Simulation summary

We ran r2SCAN meta-GGA on amorphous 57.4Ta2O5·36.1HfO2·6.6Nb2O5 (remark: a learned potential made the glass) and found that its static dielectric constant is 18.307. When Zr71Au19Cu10 glass is calculated with r2SCAN meta-GGA (remark: a learned potential made the glass; not converged), the thermopower at 300 K is 2.0 μV/K.